DFT results

Pt4Sc5Ba2Sb5S2 in I-4m2, tetragonal | DFT (r2SCAN) | mean atomic volume: 24.4 Å^3/atom
Ba3Si2O5Br4 in P4212, tetragonal | hybrid DFT (HSE06) | calculated band-gap energy: 5.52 eV
rubidium cadmium tin sulfide (Rb2CdSn2S4) in Iba2, orthorhombic, (101) face | DFT (r2SCAN) | surface formation energy: 0.14 J/m2
Zn2Cd2PSe2Br in Pc, monoclinic | r2SCAN+rVV10 | incompressibility: 52 GPa